Calculated properties

MnSn2 in I4/mcm, +2.4% biaxial strain in the (110) plane / PBEsol+DMFT / maximum PM-phase persistent d-shell moment 3.186 Bohr magnetons / largest instantaneous d-electron local moment 3.413 Bohr magnetons
MnFe3Se4 in P-42m, tetragonal / PBEsol+DMFT / maximum PM-phase persistent d-shell moment 1.991 Bohr magnetons / largest instantaneous d-electron local moment 2.578 Bohr magnetons / quasiparticle mass renormalisation 4.339
ZrRh2Ga in Fm-3m, cubic / PBEsol+DMFT / maximum PM-phase persistent d-shell moment 0.103 Bohr magnetons / largest instantaneous d-electron local moment 1.209 Bohr magnetons / quasiparticle mass renormalisation 1.109
MoCu3S4 in P-43m, cubic, at the lattice parameters of MoCu3Se4 / PBEsol+DMFT / maximum PM-phase persistent d-shell moment 0.767 Bohr magnetons / largest instantaneous d-electron local moment 1.831 Bohr magnetons / quasiparticle mass renormalisation 1.478
Mn2STe in Pmc21, orthorhombic / PBEsol+DMFT / maximum PM-phase persistent d-shell moment 4.349 Bohr magnetons / largest instantaneous d-electron local moment 4.403 Bohr magnetons
Co3CuAl4 in Pmmm, orthorhombic / PBEsol+DMFT / maximum PM-phase persistent d-shell moment 0.295 Bohr magnetons / largest instantaneous d-electron local moment 1.343 Bohr magnetons / quasiparticle mass renormalisation 1.516
PtV2Ge4 in R-3m, rhombohedral, at the lattice parameters of PtNi2Ge4 / PBEsol+DMFT / maximum PM-phase persistent d-shell moment 1.180 Bohr magnetons / largest instantaneous d-electron local moment 2.196 Bohr magnetons / quasiparticle mass renormalisation 1.950
V2GaB in P63/mmc, hexagonal / PBEsol+DMFT / maximum PM-phase persistent d-shell moment 0.064 Bohr magnetons / largest instantaneous d-electron local moment 1.806 Bohr magnetons / quasiparticle mass renormalisation 1.212